Computed values

Crystal, Theory, Modulus of rigidity [GPa], Modulus of elasticity [GPa]
pyrochlore Lu₂Mn₂O₇, r2SCAN+U, 126, 317